First-principles data

## a shorted capacitor of polar (Pca21) Hf0.5Zr0.5O2 (001) on W(110) and under Mo(110), 8 cation planes thick, ordered alloy, bcc W and bcc Mo strained to fit the film, abrupt single-domain model, polarization counted from cubic fluorite, polarized away from the top interface, at the interface that the polarization points away from
r2SCAN+rVV10 results
remark: not checked against measurements
interfacial Zr–Mo contact density (Zr in the film, Mo in the electrode): 13.9 per nm²
d_min(Zr_film–Mo_electrode): 2.95 Å
mean interfacial bond length between film Zr and electrode Mo: 3.42 Å

## Al, diffusion of Al-site Si via Al vacancies, path: the lowest for long-range travel
DFT-PBEsol results
remark: a rival form or path lies close; this method missed its lab check
migration volume ΔVm = ∂Em/∂P: 3.1 Å^3
lowest slope of migration energy vs. tensile biaxial strain in the (111) plane among hop orientations: -23 meV/%
strain derivative of the migration barrier for biaxial strain in the (111) plane (tensile positive), maximum over orientations: -4 meV/%
min. dE_m/dε over orientations (uniaxial stress ∥ [100], tensile ε > 0): -38 meV/%
(∂Em/∂ε)_max over orientations, uniaxial stress along [100], tension positive: 12 meV/%

## otherwise H-passivated 4H-SiC(0001) surface with bilayer-high steps, reaction SiH3CH3(g) → SiH2CH3* + H* (dissociative adsorption; SiH2CH3 goes to the C atom and H to the Si atom) at an atom of a step's edge and a top atom bonded to it (bare C and bare Si), surface cell area 2.62 nm²
transition-state theory on rev-vdW-DF2//r2SCAN+rVV10 results
remark: r2SCAN+rVV10 missed its lab check on barriers
common logarithm of the barrier-crossing frequency per free site, in s⁻¹, from the gas at 1 Torr and 1100 °C: 2.4
common logarithm of the barrier-crossing frequency per free site, in s⁻¹, from the gas at 1 Torr and 1350 °C: 2.3
common logarithm of the barrier-crossing frequency per free site, in s⁻¹, from the gas at 1 Torr and 1600 °C: 2.3
lg(k/s⁻¹), adsorbed state → TS, at 1100 °C: 10.8
lg(k/s⁻¹), adsorbed state → TS, at 1350 °C: 10.9
lg(k/s⁻¹), adsorbed state → TS, at 1600 °C: 11.0

## indium zinc oxide (amorphous, 5 In per 1 Zn), O atom (bonded to 3 In and 1 Zn; 2.81 Å from the defect) (the higher in coupling of 2 such) at an O vacancy holding one H (charge +1; as H on metal; the missing O was bonded to 4 In; nearest metals In at 2.2 Å, In at 2.3 Å, In at 2.5 Å, In at 2.7 Å and Zn at 2.9 Å)
DFT-r2SCAN results
remark: such values missed their lab check; a learned potential made the glass; the sign means little, as η is near 1
electric quadrupole coupling constant C_Q of the O-17 nucleus: -1.43 MHz
ηQ: 0.93